amorphous-phase InGaZnO4, O atom (bonded to 1 Ga and 3 Zn; 3.62 Å from the defect) at interstitial H (charge +1; as a hydroxyl; nearest metals In at 2.4 Å, In at 2.7 Å, Zn at 2.8 Å, Ga at 2.8 Å and In at 2.9 Å) by HSE06 on r2SCAN geometries (remark: such values missed their lab check; a learned potential made the glass) → quadrupole coupling C_Q of ¹⁷O -2.56 MHz